Simulation summary

At the PBEsol level, Pb2Cl5F [I4mm] shows a ΔE_f of -1.01 eV/atom.

According to optB88-vdW, Li2AgAsS4 [I-42m] has a ΔE_f of -0.72 eV/atom.

At the PBEsol level, BiK3F6 [R3] shows a ΔE_f of -2.66 eV/atom.

At the PBEsol level, Sr3Ba3B2P2O6 [P-6m2] shows a ΔE_f of -2.34 eV/atom.